Simulation summary

crystal; space group; case; theory; remark; average Ga-site bond length (6 nearest neighbors) [Å]
Sc2InGaN4; C2/m; -; r²SCAN; -; 2.202
AgGaTe2O8; C2/m; -; r²SCAN; -; 1.972
GaH3 (gallium(III) hydride); Immm; on the lattice of AlH3; r²SCAN+D3(BJ); doubtful; 1.740